First-principles data

At the GGA-PBEsol level, CoLuY2 (Pnma) shows a magnetic moment per atom of 0.0 μB/atom.
According to r2SCAN meta-GGA, potassium cyanide (I4mm) has a magnetic moment per atom of 0.0 μB/atom.
At the r2SCAN meta-GGA level, barium zinc tantalate (P-3m1) shows a magnetic moment per atom of 0.0 μB/atom.
At the r²SCAN+rVV10 level, BaCrSe3 (P63/mmc) shows a magnetic moment per atom of 0.0 μB/atom.
At the r2SCAN meta-GGA level, B2CoIr (Pmc21) shows a magnetic moment per atom of 0.0 μB/atom.
According to HSE06 hybrid DFT, Dy2O6Sr3 (R-3c) (remark: 4f moments left out) has a magnetic moment per atom of 0.0 μB/atom.
According to r2SCAN meta-GGA, FeReN2 (P-6m2) has a magnetic moment per atom of 0.8 μB/atom.
According to r2SCAN meta-GGA, B3Pt6Th (P-6m2) has a magnetic moment per atom of 0.0 μB/atom.
At the r2SCAN meta-GGA level, Ag2Yb (Imma) shows a magnetic moment per atom of 0.0 μB/atom.
According to r²SCAN+U, CrO4Re (C2/m) has a magnetic moment per atom of 0.0 μB/atom.
At the r2SCAN meta-GGA level, ordered VGa2.5Al0.5 (P4/mmm) shows a magnetic moment per atom of 0.0 μB/atom.
According to r2SCAN meta-GGA, La2Ir2Zn (C2/c) has a magnetic moment per atom of 0.0 μB/atom.
According to r2SCAN meta-GGA, Be3Mn (P4/mmm) has a magnetic moment per atom of 0.0 μB/atom.
According to r2SCAN meta-GGA, BaCu2S2 (C2/m) has a magnetic moment per atom of 0.0 μB/atom.
According to r²SCAN+rVV10, ClHoO3Ti (C2/m) (remark: 4f moments left out) has a magnetic moment per atom of 0.0 μB/atom.
At the r2SCAN meta-GGA level, In4LaNi (Cmcm) shows a magnetic moment per atom of 0.0 μB/atom.